DFT results

Calculations on a Si monovacancy near the interface between SiO2 and Si(111) (3.8 Å into the Si from interface 2, at a site bonded to 4 Si) with r²SCAN (remark: one site in one model; one charge is only metastable; the defect moves or rebonds away from this site; a nearby site is lower; a lower state of another sort isn't counted; includes a wider rearrangement of the stack; the same calculation in HSE06 missed its lab check) yield a defect level (+2/0) above EV of silicon of -0.29 eV.